First-principles data

r2SCAN meta-GGA gives Mg3Al [Pm-3m] a formation energy of 0.01 eV/atom.
r2SCAN meta-GGA predicts that TlGa11As12 [P3m1] has a volume of 23.3 Å³/atom.
r2SCAN meta-GGA predicts that a neutral vacant In site in Y3IrIn5 [P-62m] has a change of the net moment by a vacancy of 0.00 μB.
r2SCAN meta-GGA gives Li3Ag2AuSc2Ga4O12 [C2/m] a volume of 10.9 Å³/atom.
r2SCAN meta-GGA predicts that Mg4HfPd4Al [Cmmm] has a magnetic moment of 0.00 μB/atom.
r2SCAN meta-GGA predicts that Zr2N2Te [C2/c] has a shear modulus of 37 GPa and a Young's modulus of 95 GPa.
In experiments on Mo2N (phase not stated), the work function is 5.33 eV. r2SCAN meta-GGA predicts that the (10-10) surface of Mo2N [P63/mmc] has a work function of 4.31 eV.
r²SCAN+rVV10 gives Cs6Ag3Ta2AsTe4S8 [Fddd] a calculated band gap of 0.00 eV.
r²SCAN+rVV10 predicts that Mg2Ga2Te2S3 [P-3m1] has a calculated band gap of 1.59 eV.
r2SCAN meta-GGA gives Sc4Zr4In [I4/mmm] a density of 5.20 g/cm³, an energy above competing phases of 110 meV/atom, a cohesive energy of 4.66 eV/atom and a states at Fermi level of 1.40 per eV per atom.
HSE06 hybrid DFT predicts that Mg2HfZrO6 [R3] has a calculated least direct gap of 6.52 eV, a density of 5.97 g/cm³ and an energy above competing phases of 60 meV/atom.
r2SCAN meta-GGA gives La3Ti4O12 [Im-3] a volume of 12.5 Å³/atom.
r²SCAN+rVV10 gives CdSnS2 [R-3m] a formation energy of -0.57 eV/atom.
Experiment gives SnS (Pnma) a band gap of 1.08 eV (300 K, optical absorption). r²SCAN+rVV10 gives SnS [I-4] a calculated band gap of 1.35 eV.
G0W0@r²SCAN predicts that PdSe2O5 [C2/c] has a calculated excess of the least direct gap over the band gap by G0W0, before the exciton of 0.00 eV.
r2SCAN meta-GGA predicts that RhSiAsP [P2_1] has a bulk modulus of 142 GPa.
the study of doping limits (r²SCAN, against HSE06's band edges) predicts that Sr2Zn3O5 [Immm] has a n-type doping limit below the conduction-band bottom of -0.36 eV and a p-type doping limit above the valence-band top of 0.38 eV.
r2SCAN meta-GGA predicts that TiV2Mn2 (110) [I4/mmm] has a surface energy of 2.29 J/m2.
HSE06 hybrid DFT predicts that Mg22Ti6O27 [P-1] has a calculated band gap of 1.16 eV.
r2SCAN meta-GGA gives Tl5Ga11O24 [I4_122] (no spin) a density of 7.82 g/cm³ and a cohesive energy of 4.36 eV/atom.
r2SCAN meta-GGA predicts that Pt6Ag9F2 [P-31m] has a volume of 15.9 Å³/atom.
r2SCAN meta-GGA predicts that SrLa3Ta2V2O12 [P1] has a magnetic moment of 0.00 μB/atom.
r2SCAN meta-GGA predicts that LiScPd2 [Fm-3m] has a calculated band gap of 0.00 eV.
r2SCAN meta-GGA gives V12O19 [P-1] a mean surface energy of the equilibrium shape of 1.01 J/m², a share of the equilibrium shape on its main form of face of 40 %, a flatness of the equilibrium shape of 1.63, an elongation of the equilibrium shape of 1.06, a sphericity of the equilibrium shape of 0.86 and a formation energy of a 5 nm particle of -2.502 eV per atom.